| compound | case | method | remark | result |
|---|---|---|---|---|
| amorphous HfO2 with 6.7 OH per nm² | reaction O-H* + Hf(NMe2)4 → O-Hf(NMe2)3* + HNMe2 (Hf(NMe2)4 = tetrakis(dimethylamido)hafnium) at a full inhibitor layer of imidazole (bound by imidazole + OH* → C3H3N2* + H2O; 3.3 per nm²), less one molecule per cell,, 1.19 nm² cell | optB88-vdW//r2SCAN+rVV10 | not checked against measurements; one patch of a glass that a learned potential made | reaction energy (from the separated reactants to the adsorbed products) -1.94 eV; reaction energy (from the separated reactants to the separated products) -1.31 eV |
| β-Si3N4(0001) with 6.0 OH and 6.0 NH per nm², carrying the product of O-H* + Ru(EtCp)(dmpd) → O-Ru(EtCp)* + Hdmpd | reaction Ru(EtCp)* + H2 → RuH* + EtCpH, 1.50 nm² cell | HSE06-D3(BJ)//r2SCAN+rVV10 | not checked against measurements; a lower path may exist; the reference surface relaxed to a lower form; the slab has a lower form | transition-state energy (relative to the separated reactants) 0.96 eV |
| Mo (110), bare | reaction MoF6 → MoF4* + F* + F* at a full inhibitor layer of (dimethylamino)trimethylsilane (bound by SiMe3(NMe2) → SiC5H14N* + ½ H2; 2.0 per nm²), 1.54 nm² cell, gas at 10 Pa | transition-state theory on r2SCAN+rVV10 | not checked against measurements; other bonds change too; the inhibitors move aside, over an unknown barrier; with estimated vibrations | log10 of the net rate per site in s⁻¹, ignoring competing reactions (250 °C) 4.2; log10 of the net rate per site in s⁻¹, ignoring competing reactions (400 °C) 4.1; log10 of the net rate per site in s⁻¹, ignoring competing reactions (550 °C) 4.1 |
| Co (0001), bare | dicarbonyl(cyclopentadienyl)(ethyl)ruthenium adsorbed, 0.84 nm² cell | r2SCAN+rVV10 | - | molecular adsorption energy (negative if bound) -2.29 eV |
| distorted bare cubic TaN(100) surface | dichlorobis(cyclopentadienyl)hafnium adsorbed, 1.54 nm² cell, gas at 10 Pa | transition-state theory on r2SCAN+rVV10 | not checked against measurements; a structure isn't fully relaxed; its electronic state is in doubt; the ideal slab's distortion is peculiar to this cell | log10 of the equilibrium fractional coverage by the intact molecule, ignoring reactions (250 °C) 0.0 |
| pristine W-terminated WC(0001) surface | MoO2Cl2 adsorbed on a full inhibitor layer of aniline (bound by aniline → C6H6N* + ½ H2; 3.4 per nm²), 0.88 nm² cell | r2SCAN+rVV10 | not checked against measurements; the layer has a lower form | molecular adsorption energy (negative if bound) -1.30 eV |
| Si$_{0.5}$Ge$_{0.5}$(100)-2×1 surface with one chlorine atom bonded to each end of every dimer | Si3H8 adsorbed, 1.22 nm² cell | HSE06-D3(BJ)//r2SCAN+rVV10 | not checked against measurements; one random arrangement of the alloy | molecular adsorption energy (negative if bound) -0.43 eV |
| wurtzite CoO(0001) with 5.7 bridging OH per nm² (a model of native cobalt oxide) | reaction Ru(tmm)(CO)3 → C7H5O3Ru* + H* (by C-H scission, and then H2O leaves to the gas; Ru(tmm)(CO)3 = tricarbonyl(trimethylenemethane)ruthenium) at a full inhibitor layer of aniline (bound by aniline + OH* → C6H6N* + H2O; 3.6 per nm²), 1.40 nm² cell, gas at 10 Pa | transition-state theory on optB88-vdW//r2SCAN+rVV10 | not checked against measurements; an upper limit; from a constrained structure, not a true saddle; other bonds change too; this method nearly closes the oxide's gap; with estimated vibrations | log10 of the reverse rate constant in s⁻¹ (250 °C) 8.9 |
| Ru (0001), bare | reaction Cu(hfac)2 → Cu(hfac)* + hfac* (Cu(hfac)2 = bis(hexafluoroacetylacetonato)copper) at a full inhibitor layer of aniline (bound by aniline → C6H6N* + ½ H2; 1.9 per nm²), 1.57 nm² cell | optB88-vdW//r2SCAN+rVV10 | not checked against measurements | reaction energy (from the separated reactants to the adsorbed products) -3.23 eV |
| TiN (100), bare | reaction C2H5S* + H2 → C2H6S + H* at a full inhibitor layer of diethyl sulfide (bound by Et2S → C2H5S* + C2H5*; 2.2 per nm²), 1.78 nm² cell | rev-vdW-DF2//r2SCAN+rVV10 | r2SCAN+rVV10 missed its lab check on layers' densities and losses | activation barrier (from the adsorbed state) 0.57 eV; transition-state energy (relative to the separated reactants) 0.48 eV; reaction energy (from the separated reactants to the adsorbed products) 0.49 eV; reaction energy (from the separated reactants to the separated products) 1.60 eV; desorption energy of the gaseous product 1.11 eV |
| hydroxylated hexagonal La$_{2}$O$_{3}$(0001) slab with a surface OH concentration of 10.0 nm⁻² | reaction Ru(tmm)(CO)3 → RuC7H6O3* (in which the surface's O-H bond parts; Ru(tmm)(CO)3 = tricarbonyl(trimethylenemethane)ruthenium) at a full inhibitor layer of aniline (bound by aniline + OH* → C6H6N* + H2O; 3.3 per nm²), 1.20 nm² cell, gas at 10 Pa | transition-state theory on ωB97M-V//r2SCAN+rVV10 | not checked against measurements; includes a rearrangement of the surface; other bonds change too; the inhibitors move aside, over an unknown barrier; the slab has a lower form; the surface has many forms, and lower ones may exist; with estimated vibrations | log10 of the net rate per site in s⁻¹, ignoring competing reactions (150 °C) -16.3; log10 of the net rate per site in s⁻¹, ignoring competing reactions (250 °C) -13.4; log10 of the net rate per site in s⁻¹, ignoring competing reactions (350 °C) -11.7 |
| dimerized Si(100)-(2×1) surface saturated with one Cl atom per dimer atom | reaction MoOCl4 → MoOCl4 (which only trades Cl with the surface, and is left with no bond to it), 1.18 nm² cell | r2SCAN+rVV10 | a product has no bond to the surface, and might desorb | length of the new Cl-Si bond in the product 2.06 Å |
| amorphous MoO3 with 4.1 OH per nm² (a model of molybdenum's native oxide), carrying the product of O-H* + Ru(acac)2(CO)2 → O-Ru(acac)(CO)2* + Hacac | reaction Ru(acac)(CO)2* + H2 → RuH(CO)2* + Hacac, 1.46 nm² cell | optB88-vdW//r2SCAN+rVV10 | not checked against measurements; one patch of a glass that a learned potential made; the precursor's own reaction is doubtful | reaction energy (from the separated reactants to the adsorbed products) -0.18 eV; reaction energy (from the separated reactants to the separated products) 1.12 eV; desorption energy of the gaseous product 1.30 eV |
| Cu (111), bare | reaction Ru(PhEt)(Et-chd) → C16H21Ru* + H* (by C-H scission; Ru(PhEt)(Et-chd) = (1-ethyl-1,4-cyclohexadiene)(ethylbenzene)ruthenium), 1.48 nm² cell, gas at 10 Pa | transition-state theory on rev-vdW-DF2//r2SCAN+rVV10 | this method missed its lab check on sticking probabilities; a lower path may exist; assumes that the H is carried off; with estimated vibrations | log10 of the net rate per site in s⁻¹, ignoring competing reactions (150 °C) -4.7; log10 of the net rate per site in s⁻¹, ignoring competing reactions (250 °C) -4.0; log10 of the net rate per site in s⁻¹, ignoring competing reactions (350 °C) -3.6; log10 of the net rate per site in s⁻¹, ignoring competing reactions (450 °C) -3.2 |
| AlN(0001), with NH2 on three in four of the top Al atoms and NH3 on the rest, carrying the product of Mo(C6H6)2 → Mo(C6H6)* + C6H6 | H2 adsorbed, 1.00 nm² cell | transition-state theory on optB88-vdW//r2SCAN+rVV10 | not checked against measurements; the polar slab has an unscreened field; the precursor's own reaction is doubtful | log10 of the rate constant of molecular desorption in s⁻¹ (150 °C) 11.3; log10 of the rate constant of molecular desorption in s⁻¹ (250 °C) 11.3; log10 of the rate constant of molecular desorption in s⁻¹ (350 °C) 11.3; log10 of the rate constant of molecular desorption in s⁻¹ (450 °C) 11.3 |
| W (110), bare | tricarbonyl(cycloheptatriene)molybdenum adsorbed on a full inhibitor layer of pyridine (bound by pyridine → C5H4N* + ½ H2; 4.7 per nm²), 1.48 nm² cell | optB88-vdW//r2SCAN+rVV10 | not checked against measurements | molecular adsorption energy (negative if bound) -0.76 eV |